{"compound": "thermal ALD of Mo on Mo(110) from MoCp2Cl2, then O2, then CH3OH", "system": "doses: 10 Pa for 2 s then 100 Pa for 10 s then 100 Pa for 10 s, with 5 s purges", "method": "a mean-field microkinetic model on rev-vdW-DF2 (worse than guessing on published processes)", "remark": "this model missed its lab check; the precursor already loosens a ligand as it lands; the model has no sink for the precursor's carbon, so any that stays limits growth; saturation is unsure, as dense layers rebuild the surface; no growth of Mo, with solid C favoured; that may be false, as this functional puts deposition too far uphill", "net per-cycle Mo growth at 100 °C [atoms/nm²]": 0.00, "net per-cycle Mo growth at 200 °C [atoms/nm²]": 0.00}
{"compound": "thermal ALD of MoSi2 on Mo/Si-terminated tetragonal MoSi2(110) from Mo(N(CH3)2)4, then SiH3Cl", "system": "doses: 10 Pa for 2 s then 100 Pa for 10 s, with 5 s purges", "method": "a mean-field microkinetic model on optB88-vdW//rev-vdW-DF2 (worse than guessing on published processes)", "remark": "this model missed its lab check; growth from the precursor alone may be false; the model has no sink for the precursor's carbon, so any that stays limits growth; some by-products' volatility is assumed; saturation is unsure, as dense layers rebuild the surface; unlimited, CVD-like growth from an endless supply of gas, with solid C favoured", "net per-cycle Mo growth at 200 °C [atoms/nm²]": 0.45, "net per-cycle Si growth at 200 °C [atoms/nm²]": 0.91}
{"compound": "thermal ALD of Mo5Si3 on Si-terminated Mo5Si3(110) using MoI4 and then SiH2Cl2", "system": "doses: 10 Pa for 2 s then 100 Pa for 10 s, with 5 s purges", "method": "a mean-field microkinetic model on rev-vdW-DF2 (worse than guessing on published processes)", "remark": "this model missed its lab check; growth from the precursor alone may be false; some by-products' volatility is assumed; no growth of Mo5Si3; that may be false, as this functional puts deposition too far uphill", "net per-cycle Mo growth at 100 °C [atoms/nm²]": 0.00, "net per-cycle Si growth at 100 °C [atoms/nm²]": 0.00, "net per-cycle Mo growth at 200 °C [atoms/nm²]": 0.00, "net per-cycle Si growth at 200 °C [atoms/nm²]": 0.00, "net per-cycle Mo growth at 300 °C [atoms/nm²]": 0.028, "net per-cycle Si growth at 300 °C [atoms/nm²]": 0.056}
{"compound": "thermal ALD of Mo2N on Mo/N-terminated β-Mo2N(001) from Mo((CH3)3CN)2(N(CH3)2)2, then H2, then NH3", "system": "doses: 10 Pa for 2 s then 100 Pa for 10 s then 100 Pa for 10 s, with 5 s purges", "method": "a mean-field microkinetic model on r2SCAN+rVV10//rev-vdW-DF2 (worse than guessing on published processes)", "remark": "this model missed its lab check; the model lacks some of a nitride's states, so a lack of growth may be false; the model has no sink for the precursor's carbon, so any that stays limits growth; saturation is unsure, as dense layers rebuild the surface; no growth of Mo2N; that may be false, as this functional puts deposition too far uphill", "net per-cycle Mo growth at 100 °C [atoms/nm²]": 0.00, "net per-cycle N growth at 100 °C [atoms/nm²]": 0.00, "net per-cycle Mo growth at 200 °C [atoms/nm²]": 0.00, "net per-cycle N growth at 200 °C [atoms/nm²]": 0.00, "net per-cycle Mo growth at 300 °C [atoms/nm²]": 0.0051, "net per-cycle N growth at 300 °C [atoms/nm²]": 0.0051}